formula, symmetry, system, functional, remark, result
K2CrMnH7, Pca21, -, DFT (r2SCAN), -, bulk modulus 21 GPa
SrNiN, Pnma, -, DFT-PBEsol, -, density 5.12 g/cm³; energy above competing phases 75 meV/atom; states at Fermi level 0.31 per eV per atom
Ti5Si2C3, R-3m, (01-15) surface, DFT (r2SCAN), -, surface energy 2.25 J/m2
CrAgAl2, P4/nmm, -, DFT (r2SCAN), -, net magnetic moment 0.00 μB/atom
monoclinic CuMo2F8, No. 10, -, r2SCAN+U, -, net magnetic moment 0.45 μB/atom
Ta2O2N, P-6c2, -, DFT (r2SCAN), -, net magnetic moment 0.00 μB/atom
orthorhombic RaAc2O4, No. 62, -, hybrid DFT (HSE06), -, net magnetic moment 0.00 μB/atom
tetragonal ordered Ge0.5Si0.5O2, No. 82, -, DFT (r2SCAN), -, volume 15.3 Å³/atom
rhombohedral CsVF3, No. 166, -, r2SCAN+U, -, volume 16.5 Å³/atom
trigonal Zn2TiTe4, No. 164, -, r2SCAN+rVV10, -, volume 28.5 Å³/atom
TiPd3Si3, P21/m, -, DFT (r2SCAN), -, volume 15.1 Å³/atom
BaLa2Ga2As4, P21/c, -, DFT (r2SCAN), -, density 5.64 g/cm³; energy above competing phases 42 meV/atom; cohesive energy 4.23 eV/atom
tetragonal TaMn3Pd12, No. 123, -, DFT (r2SCAN), -, volume 14.9 Å³/atom
rhombohedral CuBS2, No. 166, -, DFT (r2SCAN), -, net magnetic moment 0.00 μB/atom
BaGe2NbN5, P63/mmc, no spin, DFT (r2SCAN), -, volume 15.0 Å³/atom
orthorhombic ordered Hg0.25Cd0.75Te, No. 31, -, r2SCAN+rVV10, -, net magnetic moment 0.00 μB/atom
monoclinic MgV2Se4, No. 8, -, r2SCAN+rVV10, -, formation energy -1.06 eV/atom
orthorhombic VNiSi2, No. 71, -, DFT (r2SCAN), -, formation energy -0.47 eV/atom
tetragonal VAu, No. 141, -, DFT (r2SCAN), -, volume 16.1 Å³/atom
monoclinic V2NiH6, No. 8, no spin, DFT (r2SCAN), -, formation energy -0.09 eV/atom
trigonal AgGeAsO6, No. 149, -, DFT (r2SCAN), -, bulk modulus 160 GPa
Cu2NiO3, C2, -, r2SCAN+U, -, largest atomic moment 1.65 μB; magnetisation 0.00 T; lead of parallel spins over the best other order -81 meV per magnetic atom
orthorhombic ZnPtS2, No. 58, -, r2SCAN+rVV10, -, net magnetic moment 0.00 μB/atom
Bi25FeO40, P23, -, r2SCAN+U, -, density 9.12 g/cm³; energy above competing phases 12 meV/atom
MgAlNbWN4, P3m1, -, DFT (r2SCAN), -, shear modulus 182 GPa; Young's modulus 449 GPa
orthorhombic TcFe2B, No. 63, -, DFT (r2SCAN), -, volume 10.5 Å³/atom
tetragonal Zn3Ti2N4, No. 139, -, DFT (r2SCAN), -, net magnetic moment 0.00 μB/atom
triclinic Mn2WO5, No. 2, -, r2SCAN+U, -, net magnetic moment 0.00 μB/atom
orthorhombic MoMnC(110) slab, No. 31, -, DFT (r2SCAN), -, surface energy 2.32 J/m2
monoclinic ZnTi2GeS6, No. 8, -, DFT (r2SCAN), -, density 3.44 g/cm³; energy above competing phases 98 meV/atom; cohesive energy 4.30 eV/atom
monoclinic ZrCoPd2, No. 8, -, DFT (r2SCAN), the magnetic order is undecided, largest atomic moment 1.64 μB; magnetisation 0.00 T; size of the spin polarisation at Fermi level 0.00 %; lead of parallel spins over the best other order -7 meV per magnetic atom
triclinic NbOF, No. 2, -, hybrid DFT (HSE06), -, formation energy -2.68 eV/atom